Calculations on the gas-phase addition Mo((CH3)3CN)2Cl2 + BCl3 → Mo(BCl2NC(CH3)3)((CH3)3CN)Cl3 with ωB97X-D3(BJ) yield a separation in the product of the boron and chlorine atoms whose bond was cleaved of 3.83 Å, a product Mayer bond order for the broken boron–chlorine bond of 0.00, a product Mo-Cl bond length (bond formed by the reaction) of 2.36 Å, a Mayer bond order (MBO) of the newly formed Mo–Cl bond in the product of 1.09, a product B-N bond length (bond formed by the reaction) of 1.44 Å and a Mayer bond order (MBO) of the newly formed B–N bond in the product of 1.08.

Calculations on the recoil ejection of O from the surface of bare amorphous HfO2 (PKA: O with 4 O–Hf bonds to the surface, depth from topmost atom: 2.20 Å, direction: outward normal, cell: 1.19 nm², temperature: 0 K) with PBEsol on r²SCAN geometries (remark: not checked against measurements; a learned potential made the glass) yield a single-point removal energy of neutral O with no geometry optimization of 9.69 eV.